First-principles data

RPBE//rev-vdW-DF2 predicts that adsorbed CH₃CCH on Si-terminated NbSi₂(10-12) (remark: the same calculation in rev-vdW-DF2 missed its lab check on binding energies) has a harmonic free energy of adsorption at 10 Pa (200 °C) of -0.42 eV, a harmonic free energy of adsorption at 10 Pa (300 °C) of -0.14 eV and a harmonic free energy of adsorption at 10 Pa (400 °C) of 0.13 eV.
rev-vdW-DF2 predicts that CoCl adsorbed on a silicon-terminated CoSi₂(111) slab precovered with 2.7 cobalt atoms per nm² (simulation cell of 1.12 nm² in the surface plane) (remark: the program warned about an electronic state) has a shortest bond from adsorbate Co to surface Si of 2.29 Å, a shortest bond from adsorbate Co to surface Co of 2.55 Å, a shortest bond from adsorbate Cl to surface Co of 2.33 Å and a Co-Cl bond length within the adsorbate of 2.37 Å.
r2SCAN on r2SCAN+rVV10 geometries gives the reaction Ti-O + H2 → Ti-H + H-O of one molecule with one Ti-O bond in TiO₂ glass (single typical site: bond length 1.92 Å, Ti under attack with 6 O neighbors, departing O with 3 Ti neighbors and angles to the bond of 97° and 155°) (remark: not checked against measurements; a learned potential made the glass; other bonds change too; the search is unsure in glasses with a metal) an energy of the molecule beside the bond before it reacts (relative to the free gas and the empty glass) of 0.81 eV.
ωB97M-V/C-PCM//B3LYP-D4 predicts that the aqueous cleavage of the Ga-O bond of Ga(OH)2(H2O)-OIn(OH)2(H2O) (a cluster model of an oxide of In, Ga, Zn or Sn, such as IGZO or ITO) by oxalic acid (3 extra explicit H2O, [etchant] = 1 M, incoming ligand coordinates to the metal first) (remark: this method missed its lab check; the change with temperature is unreliable; the metal has fewer neighbors than in many solids, so may react far more easily than its film; the metal may hold too few waters; ωB97M-V's barriers on metals are below measured ones; forms with a further bridge, which can be much lower, were left out) has a log10 of the Eyring rate per bond in s⁻¹ (80 °C, 1 mol/L of etchant) of 3.9.
r²SCAN predicts that an O atom (of a hydroxyl; neighbours In at 2.20 Å (which has 6 O), Zn at 2.23 Å (4 O), In at 2.33 Å (6 O); H at 0.974 Å; 0.97 Å from the defect) at interstitial H (charge +1; as a hydroxyl; nearest metals In at 2.6 Å, Zn at 2.6 Å, In at 2.7 Å, In at 2.8 Å and Ga at 3.2 Å) in amorphous oxide with a metal composition of In:Ga:Zn = 4:1:1 (remark: such values missed their lab check; a learned potential made the glass) has a quadrupole coupling C_Q of ¹⁷O of -5.87 MHz and a field-gradient asymmetry η of 0.20.
HSE06-D3(BJ)//r2SCAN+rVV10 predicts that tricarbonyl(trimethylenemethane)ruthenium adsorbed on a full inhibitor layer of trimethoxy(propyl)silane (bound by Si(nPr)(OMe)3 + H* → SiC5H13O2* + CH4O; 1.6 per nm²) on a-Ta₂O₅ with an OH site density of 4.7 sites/nm² (lateral cell area: 1.27 nm²) (remark: not checked against measurements; one patch of a glass that a learned potential made; the slab has a lower form) has a molecular adsorption energy (negative if bound) of -0.74 eV.
r²SCAN gives Be migration by the interstitial mechanism in CuAu-I ordered InGaAs2 (P-4m2) (an ordered alloy, path: the lowest for long-range travel within one plane, charge +2) (remark: a rival form or path lies close; not checked against measurements) a migration barrier at a hydrostatic volume change of -1.5% of 0.969 eV, a migration barrier at a hydrostatic volume change of +1.5% of 0.952 eV, a migration barrier at -2% biaxial strain in the (001) plane of 0.964 eV, a migration barrier at -1% strain under uniaxial stress along [100] of the tetragonal cell in the most favourable orientation of 0.953 eV and a migration barrier at +1% strain under uniaxial stress along [100] of the tetragonal cell in the most favourable orientation of 0.939 eV.
DD-RSH-CAM predicts that the point defect H_O in polar orthorhombic ZrO₂ (substitutional site 4a, first coordination shell 3 × Zr and 1 × O, average site-to-neighbour distance 2.23 Å) (remark: this charge state isn't settled) has a distance from the H atom to its nearest neighbour, Zr (charge -2) of 2.01 Å, a displacement of the H atom from the lattice site (charge -2) of 0.43 Å, a distance from the H atom to its nearest neighbour, Zr (charge -3) of 2.00 Å and a displacement of the H atom from the lattice site (charge -3) of 0.44 Å.
HSE06 predicts that a Si atom (bonded to 1 O at 1.64 Å and 3 Si at 2.43 to 2.56 Å; 1.5 Å from the defect's centre; 0.1 Å into the Si from the Si/SiO2 interface at the channel's lower face) at an O vacancy (charge 0; 1.3 Å into the amorphous SiO2 from the Si/SiO2 interface at the channel's lower face) in a stack of HfO₂/SiO₂/(001) Si heterostructure (remark: one small model of the interface) has an intrinsic-atomic-orbital (IAO) charge of Si (ground state) of 0.53 e.
r²SCAN gives C on O's site next to C on O's site in β-Ga2O3 (C2/m) (charge -1, at a 3-fold site of O, Ci but nearly C2h symmetry, local vibrational mode: the only one, mainly a stretch of C-C) (remark: its lab check passed, but had no case like this) an isotope shift of the harmonic wavenumber (¹³C in place of ¹²C at both of the defect's C) of -43.9 cm-1.
ωB97M-V/C-PCM//B3LYP-D4 gives the aqueous cleavage of the Si-Si bond of Si(AsH2)(SiH3)(OH)-SiH3 (a cluster model of silicon with arsenic) by water (model with 3 extra explicit waters, reacting directly in pure water without forming an adduct) (remark: this method missed its lab check) a Gibbs energy barrier at 25 °C (largest rise from the reactants or any minimum reached first) of 119.9 kJ/mol and a log10 of the Eyring rate per bond in s⁻¹ (25 °C, in pure water) of -8.2.
PBEsol predicts that the band of the scissor of NH2 bonded to Al (2 modes per cell) at the reacting site before the step N-H* + SiMe3(NMe2) → N-SiMe3* + HNMe2 on NH₂/H-terminated AlN(10-10) (one NH₂ on each surface Al, one H on each surface N) (lateral cell size 0.9 nm²) has a harmonic wavenumber (intensity-weighted mean) of 1497 cm-1.
r2SCAN+rVV10 gives polar orthorhombic (Pca21) ZrO2 with Y on 6.25% of the cation sites and compensating vacancies on 1.56% of the O sites ((001) film at 0% biaxial strain, one quasi-random Zr30Y2O63 cell) an effective coordination number of Y of 6.4, a mean bond length of Y of 2.261 Å, an effective coordination number of Zr of 6.6, a mean bond length of Zr of 2.144 Å, an effective coordination number of O of 3.4 and a mean bond length of O of 2.148 Å.
r2SCAN+rVV10 gives the rock-salt phase of Al₀.₆₇Sc₀.₃₃N containing 12.5 at.% Mg (cation basis) with a compensating N-site vacancy fraction of 4.17% (fully relaxed, single Al₂₆Sc₁₆Mg₆N₄₆ SQS) (remark: not checked against measurements) a lattice constant a of 4.263 Å.
PBEsol ΔSCF on r2SCAN+rVV10 geometries gives a C atom (bonded to 3 H and Si; one of 2 alike) of intact adsorbed SiMe2(NMe2)2 on O(2×1)/Mo(110) with threefold-hollow adsorption at θ_O = 0.5 (at a coverage of 0.89/nm²) (remark: its lab check passed, but had no case like this; the hole is probably overscreened in this small cell) a core-level C 1s binding energy (from the Fermi level, calibrated to one measured line) of 284.01 eV.
r2SCAN+rVV10 predicts that Nb(NMe2)5 adsorbed on α-cristobalite SiO2(101) with 4.9 single silanols per nm² (coverage 0.61 per nm², intact) has a deformation energy of the surface of 0.15 eV, a deformation energy of the adsorbate of 0.18 eV, an interaction energy of the deformed adsorbate and surface of -1.26 eV and a nonlocal dispersion term of the adsorption energy of -0.53 eV.